Simulation summary

sapphire (aluminium oxide), Hf–F defect pair (Hf_Al–F_O), defect charge of -2 by DFT (r2SCAN) (remark: such values missed their lab check, which had only other elements) → initial-state chemical shift of the aluminum 2p binding energy for one atom 1.9 Å from the centre of the defect, referenced to the perfect lattice -1.18 eV, initial-state chemical shift of the aluminum 2p binding energy for one atom 2.2 Å from the centre of the defect, referenced to the perfect lattice -1.80 eV, initial-state chemical shift of the aluminum 2p binding energy for one atom 2.5 Å from the centre of the defect, referenced to the perfect lattice -1.42 eV, initial-state chemical shift of the aluminum 2p binding energy for one atom 2.7 Å from the centre of the defect, referenced to the perfect lattice -0.23 eV
aluminum arsenide, Cu substitutional on Al, defect charge of -2 by DFT (r2SCAN) (remark: such values missed their lab check, which had only other elements; one k-point can split like atoms by about 0.3 eV) → Al 2p core-electron binding energy shift ΔCEBE referenced to defect-free bulk (initial-state model, mean of 11 atoms at a distance of 4.0 Å from the defect centre) -0.72 eV
aluminum nitride, Si–Ca defect pair (Si_Al–Ca_Al), defect charge of 0 by DFT (r2SCAN) (remark: such values missed their lab check, which had only other elements) → initial-state chemical shift of the aluminum 2p binding energy for one atom 4.8 Å from the centre of the defect, referenced to the perfect lattice -0.34 eV